* NbOI<sub>2</sub>-type monolayer NbOI<sub>2</sub>, lowest form kept from a search in a 1×1 cell, on the polar form's lattice, space group P2/m: r2SCAN+rVV10 (remark: not checked against measurements; only roughly relaxed, and may have returned to the polar or another known form) total energy minus that of the polar form 3.00 meV per 8-atom cell, magnitude of the electrostatic potential step across it 0.000 V, thickness from atomic positions (z<sub>max</sub> − z<sub>min</sub>) 4.60 Å
* single layer of NbOI<sub>2</sub>-type NbOBr<sub>2</sub>, at +4% strain along the halogen-bridged axis with the other axis held, in a form with the cell's two metals shifted opposite ways, on the polar form's lattice: r2SCAN meta-GGA (remark: not checked against measurements) total energy minus that of the polar form 6.42 meV per 8-atom cell
* single layer of NbOI<sub>2</sub>-type NbOCl<sub>2</sub>, at +4% strain along the metal-oxygen chain axis with the other axis held, in a form with the cell's two metals shifted opposite ways, on the polar form's lattice: DFT (PBEsol) (remark: not checked against measurements) total energy minus that of the polar form 25.88 meV per 8-atom cell